Mg3La4Y (P4/mmm), (110) surface, 13.6 Å film | r2SCAN | density of states within about 0.2 eV of the Fermi energy: 1.277 states/eV per atom
tetragonal Sc2La2Sb2P (I4/mmm, no. 139), (1 0 0) surface plane, thickness t = 12.0 Å | PBEsol | work function: 3.33 eV
tetragonal CuPt4Fe3 (P4/mmm, no. 123), Mn_Fe (site 2 of 2), 8.33% Mn doping | PBEsol | density of states within about 0.4 eV of the Fermi energy: 0.830 states/eV per atom | spin polarisation of the electronic states near the Fermi level: -17.85 % | cell spin magnetic moment: 40.21 Bohr magnetons | maximum site-projected spin moment: 3.146 Bohr magnetons
KSnBr3 (Cmcm) | PBEsol (remark: without LO-TO splitting) | highest optical phonon frequency at Γ: 145 cm-1
orthorhombic PbClBr (Pnma, no. 62) | HSE06 | atomic volume: 28.9 Å³ per atom
tetragonal La8Ge5Te (I-4, no. 82), Sn_Ge (site 1 of 2), on 1 of 10 sublattice sites | PBEsol | density of states within about 0.4 eV of the Fermi energy: 0.714 states/eV per atom
monoclinic RhBa4O (P2/m, no. 10) | PBEsol | density of states within about 0.4 eV of the Fermi energy: 0.677 states/eV per atom
In3GaAl2As6 (Cm) | HSE06 | calculated largest Eg near the Fermi energy: 1.155 eV | calculated ε(lowest unoccupied) − ε(highest occupied): 1.155 eV
tetragonal IrLaGe2Si (I4mm, no. 107) | SevenNet-0 (machine-learned potential) | bulk modulus B: 124 GPa
tetragonal CuPt2Co (I4/mmm, no. 139) | EAM (force field) (remark: without LO-TO splitting) | highest optical phonon frequency at Γ: 242 cm-1
Ta2W, (001) film, about 10 Å thick, with Nb for the outermost Ta | vdW-DF3-opt2 | work function: 4.09 eV
orthorhombic Pt2Mo (Immm, no. 71), (1 0 0) surface plane, thickness t = 9.6 Å | rev-vdW-DF2 | density of states within about 0.2 eV of the Fermi energy: 0.652 states/eV per atom
TiTaW (P3m1), (11-20) surface, 6.8 Å film | PBEsol | work function: 4.77 eV
CaLaAl2Si2 (C2/m) | SevenNet-0 (machine-learned potential) | C44: 22.02 GPa | Hill-averaged Poisson ratio: 0.311 | longitudinal acoustic velocity (polycrystalline average): 4.851 km s⁻¹ | polycrystalline transverse sound velocity: 2.540 km s⁻¹ | Debye characteristic temperature from elastic data: 298.0 K
monoclinic Pb4MgS4Se (C2/m, no. 12) | HSE06 | smallest interatomic separation: 2.606 Å
hexagonal disodium peroxide (NaO) (P63/mmc, no. 194), (11-20) surface plane, thickness t = 9.2 Å | TASK | ionization potential (IP): 2.86 eV
triclinic RuAs3 (P-1, no. 2), (0 0 1) surface plane, thickness t = 3.9 Å | PBEsol | work function: 4.80 eV
monoclinic AuAgK2S2 (C2/m, no. 12) | optB86b-vdW | directionally averaged hole effective mass (harmonic mean): 0.992 mₑ
orthorhombic SnCdSCl2 (Cmcm, no. 63), sheet, 2-layer-thick film | TASK | ionization potential (IP): 6.08 eV
tetragonal Al3Zn4CuLa2 (P-4m2, no. 115), La_Zn⁰ (site 3 of 3), 30-atom supercell | r2SCAN | density of states within about 0.4 eV of the Fermi energy: 0.425 states/eV per atom
Al2SiO5 (Cmcm) | r2SCAN+D4 | average ε∞: 2.947 | n∞ (orientational average): 1.717 [measured: Al2SiO5 (sillimanite, Pnma): refractive index 1.65 (average)]
hexagonal ordered InSe0.5S0.5 (P-6m2, no. 187) | SevenNet-l3i5+D3(BJ) (machine-learned potential) | C44: 7.57 GPa | Hill-averaged Poisson ratio: 0.334
cubic Hf3MgN4 (Pm-3m, no. 221), V_N⁰ (next to 4 Hf and 2 Mg), 32-atom supercell | rev-vdW-DF2 | density of states within about 0.4 eV of the Fermi energy: 0.187 states/eV per atom
orthorhombic ordered In0.2Ga0.8P0.2As0.8 (Imm2, no. 44) | PET-MAD-S 1.6 (machine-learned potential) | bulk modulus B: 63 GPa